Compound, Space group, System, Theory, Result, measured
hexagonal RbPb2AsBr2, P-6m2, -, rev-vdW-DF2, Voigt–Reuss–Hill shear modulus 12.43 GPa; VRH Young's modulus 32.43 GPa; single-crystal elastic constant C11 37.65 GPa; single-crystal elastic constant C12 22.41 GPa; single-crystal elastic constant C13 19.09 GPa, -
SiGe, P3m1, -, GW (G₀W₀@PBE), theoretical VBM–CBM gap 0.85 eV, "Si0.5Ge0.5 (alloy, amorphous): optical gap 1.45 eV (film, hydrogenated a-Si,Ge:H, about 50 at.% Ge, glow discharge, Tauc plot)"
tetragonal HfTa2NbC4, I4/mmm, ε_biax = +0.75% in the (110) plane, DFT-PBEsol, cell parameter a 4.487 Å; c-axis length 9.022 Å; theoretical density 12.46 g/cc; mean nearest-neighbor separation 2.243 Å; shortest center-to-vertex distance in the C coordination polyhedron 2.243 Å; maximum first-shell bond length around carbon 2.257 Å, -
monoclinic Ni2InSb, P2_1, -, DFT-PBE, V/N 17.2 A^3/atom, -
trigonal Al4Te2SeS, P3m1, -, PET-OMat-S+D3(BJ) (machine-learned potential), enthalpy of formation -0.48 eV per atom, -
monoclinic SnPbSSe, Pm, uniaxial strain ε = -1.5% along [010], DFT (LDA), CBM effective mass 0.13 m₀, -
trigonal W2N, P-31m, ε_biax = +2% in the (0001) plane, DFT-PBEsol, density of states N(E) averaged over approximately E_F ± 0.2 eV 0.455 states/eV per atom, -
orthorhombic TiVO4, Cmmm, uniaxial strain ε = -1% along [010], DFT-PBE, V/N 10.3 A^3/atom, -